Computed values

Compound & Case & Method & Remark & In 1s binding energy shift without final-state effects, relative to the In average in the defect-free film [eV] & In 1s BE shift (initial state only, same atom, defective minus pristine) [eV] \\
\hline
a-InGaZnO$_4$ & In atom (bonded to 4 O and 1 H; to 5 O without the defect; 2.26 Å from the defect) at an O vacancy holding one H (charge -1; as H on metal; the missing O was bonded to 2 In, 1 Ga and 1 Zn; nearest metals Zn at 1.6 Å, Ga at 2.2 Å, In at 2.4 Å, Ga at 3.1 Å and In at 3.3 Å) & DFT (r2SCAN) & not checked against measurements; a learned potential made the glass; metals trap two of the electrons, and in HSE06 such forms are almost never as stable as charge +1; without the cell's charged background, about 0.2 eV higher per unit of positive charge; with the core hole its sign may differ & 0.46 & 0.87 \\